DFT results

PET-OMAD-S (machine-learned potential) gives SrCaPI in R3m an energy of formation of -1.50 eV per atom.
r²SCAN predicts that HfTaV$_2$Ge$_2$ in P4mm has a resistivity times mean free path, ρλ (along c) of 37.94 10⁻¹⁶ Ω m².
GGA-PBEsol gives MoMn$_2$Al in Fm$\bar{3}$m (-4.5% biaxial strain in the (001) plane, other dimensions held) a lowest optical phonon at the zone centre (negative if imaginary) of 237.6 cm⁻¹.
vdW-DF3-opt1 gives Pb$_2$SnBr$_6$ in R$\bar{3}$m an energy of formation of -1.10 eV per atom.